Calculated properties

Formula; Symmetry; System; Method; Remark; Relative energy taking the R3m atomic ordering with 29% unlike-species pairs as zero [meV per atom]
Zn7S4Se3; R3m; R3m order with 14% unlike pairs; DFT (r2SCAN); -; -0.183
Ga4Al3P7; R3m, no. 160; 43% unlike-species pairs, R3m ordering; PET-OMAD-S (machine-learned potential); -; 0.701
In4Ga3As7; R3m; R3m order with 14% unlike pairs; DFT (r2SCAN); doubtful: it includes the strain energy of another functional's geometry; -0.563
Sn3Si4Ge7; R3m, no. 160; 14% unlike-species pairs, R3m ordering; AM05; -; -0.158